{"compound": "ordered SnS0.5Se1.5", "space_group": "P-3m1", "method": "r²SCAN+rVV10", "remark": "doubtful: it includes the strain energy of another functional's geometry", "formation energy from the elements [eV/atom]": -0.19}
{"compound": "NiAs-type PdSb", "system": "starting from the P63/mmc structure", "method": "LAK", "formation energy from the elements [eV/atom]": -0.34}